Computed values

r2SCAN+U predicts that MoLiCsO<sub>4</sub> [P3, trigonal] has an E<sub>form</sub> of -2.19 eV/atom.
HSE06 predicts that Li2BaGeO4 [I-42m] has a magnetization M of 0.00 μB per atom.
LDA predicts that PtReB [P-6m2, hexagonal] has an attenuation length at a wavelength of 30.4 nm from time-dependent DFT of 16.3 nm, an attenuation length at a wavelength of 58.4 nm from time-dependent DFT of 4.4 nm, a TD-DFT reflectivity R at λ = 30.4 nm of 1.14 % and a TD-DFT reflectivity R at λ = 58.4 nm of 36.0 %.
r²SCAN predicts that Ti2GeO6 [C2/m] has an E<sub>form</sub> of -2.78 eV/atom.
BEEF-vdW gives OsSc<sub>2</sub>YC<sub>4</sub> [Immm, orthorhombic] a density of 6.93 g cm⁻³ and a density of states at the Fermi energy of 0.32 per eV per atom.
r²SCAN predicts that HfK<sub>2</sub>O<sub>3</sub> [Cmcm, orthorhombic] has a magnetization M of 0.00 μB per atom.
r²SCAN gives ScLiO<sub>2</sub> [I4<sub>1</sub>/amd, tetragonal] a density of 3.44 g cm⁻³ and an E<sub>coh</sub> of 6.07 eV/atom.
strained cells' levels (r2SCAN, without spin-orbit coupling) predicts that NbKN<sub>2</sub> [I-42d, tetragonal] (temperature: 300, bands: hse06, carriers: holes, doping: 19) has a deformation potential E<sub>def</sub> of the valence band of 3.0 eV.
r²SCAN predicts that MgPt3 [Pm-3m] has a density of 16.70 g cm⁻³, an energy relative to competing phases of -45 meV/atom, an E<sub>coh</sub> of 5.31 eV/atom and a density of states at the Fermi energy of 0.94 per eV per atom.
GGA-PBEsol predicts that Ga<sub>3</sub>ZnTm<sub>2</sub> [P3m1, trigonal] has a full-QHA α<sub>V</sub>/3 at 300 K (PBEsol) of 16.5 10⁻⁶/K, a fraction of the positive thermal expansion canceled by negative-Grüneisen modes at 300 K (PBEsol) of 0.0 % and a mean linear CTE mismatch vs 21 × 10⁻⁶/K at 300 K (PBEsol) of 5.8 10⁻⁶/K.
phonons alone in r2SCAN, at 300 K predicts that Al<sub>2</sub>GaZr [I4/mmm, tetragonal] has a mean free path of conduction electrons at 300 K with the r2SCAN meta-GGA of 18.0 nm.
r2SCAN+rVV10, for the best-conducting or the mean polarisation predicts that Ba2CaHg2 [P4/mbm] (remark: above a zero of ε1 at 3.72 eV that is too damped to count) has a lowest plasmon resonance energy (max-conductivity or avg. polarization) of 7.20 eV.
HSE06, of the electrons alone, at long wavelengths predicts that kyawthuite (BiSbO4) [C2/c] has an optical birefringence of 0.115 and a refractive index (RI) of 2.147.
HSE06 gives SnPb<sub>2</sub>I<sub>2</sub>Cl<sub>4</sub> [R-3m, rhombohedral] a computed E<sub>g</sub> of 3.26 eV.
r2SCAN+rVV10 gives Mg<sub>2</sub>GePBr<sub>5</sub> [P3m1, trigonal] a computed E<sub>g</sub> of 1.92 eV.
HSE06 predicts that TiSe<sub>2</sub>O<sub>6</sub> [Pa-3, cubic] has a low-frequency dielectric constant of 18.0.
r2SCAN+rVV10 predicts that AgAu(SeO4)2 [P1] has a density of 5.76 g cm⁻³, an energy relative to competing phases of 17 meV/atom and an E<sub>coh</sub> of 3.42 eV/atom.
r2SCAN+rVV10 gives KH<sub>4</sub>ClF<sub>4</sub> [C2, monoclinic] a magnetization M of 0.00 μB per atom.
r²SCAN gives Ta<sub>2</sub>O<sub>5</sub> [Cmmm, orthorhombic] (remark: without LO-TO splitting) a highest phonon wavenumber at q = 0 (without LO–TO splitting) of 859 cm^-1.
r²SCAN gives Hf<sub>6</sub>SbTe [C2, monoclinic] a Fermi velocity (RMS average) of 2.18 10⁵ m/s.
r²SCAN predicts that SnNb<sub>6</sub>Sb(321) [Pm-3, cubic] has a surface energy of 2.18 J/m2.
r²SCAN predicts that PrN<sub>2</sub> [I4/mmm, tetragonal] (remark: 4f moments left out) has a magnetization M of 0.19 μB per atom.
r²SCAN gives Re<sub>2</sub>Gd<sub>2</sub>B<sub>2</sub>C [C2/m, monoclinic] (remark: the magnetic order is undecided) a site magnetic moment (max.) of 7.00 μ_B, a net magnetization of 0.00 T, a magnitude of the spin polarization at the Fermi level of 0.0 % and an energy of the lowest non-ferromagnetic order relative to the ferromagnetic state of -1 meV per magnetic atom.
r2SCAN+rVV10 gives PdTl<sub>2</sub>Br<sub>6</sub> [R-3, rhombohedral] a density of 6.31 g cm⁻³ and an E<sub>coh</sub> of 2.66 eV/atom.
r²SCAN predicts that Rh<sub>2</sub>Te<sub>3</sub> [R-3c, rhombohedral] has a magnetization M of 0.00 μB per atom.
PET-OMAD, anharmonic (SCPH) (on a structure that the potential relaxed and DFT didn't) gives ZrAu2Zn [Fm-3m] (temperature: 300) a static ω<sub>min</sub> in the supercell (SCPH, ML potential, T = 300 K) of 12 cm^-1, a lowest cell-doubling ω<sub>static</sub> (SCPH, 300 K, MLIP) of 12 cm^-1, an anharmonicity metric σ<sub>A</sub> (MLFF-based SCPH, T = 300 K) of 0.33, a vibrational free energy at 300 K from SCPH with a machine-learned potential of -63.8 meV/atom and a minimum T with no imaginary phonon modes (SCPH + MLIP) of 160 K.
vdW-DF3-opt2 gives K2Ag3Cl [P321] a computed E<sub>g</sub> of 0.00 eV.
r2SCAN+D4 gives CICl<sub>3</sub> [R3m, rhombohedral] a main component V<sub>zz</sub> of the chlorine EFG tensor of 40.50 10²¹ V/m², a field-gradient asymmetry (V<sub>xx</sub> − V<sub>yy</sub>)/V<sub>zz</sub> at the Cl nucleus of 0.02, a ³⁵Cl NQR frequency of 40.01 MHz and a ³⁵Cl nuclear quadrupole coupling constant of 80.02 MHz.
r2SCAN, without spin-orbit coupling, averaged at 300 K predicts that LiCaAs [Pnma] has an avg. m<sub>h</sub>* of 0.44 m₀.
r2SCAN+rVV10 predicts that NbBO4 [I41/amd] has a computed E<sub>g</sub> of 3.16 eV.
r2SCAN+rVV10, from the optical spectrum gives Heusler SnNi<sub>2</sub>Lu [Fm-3m, cubic] an intraband plasma energy ħω_p of 4.07 eV.
Boltzmann equation in r2SCAN predicts that CuLaTeS [P2<sub>1</sub>/c, monoclinic] has an average κ<sub>L</sub> at 300 K (BTE, r2SCAN) of 1.76 W/m·K.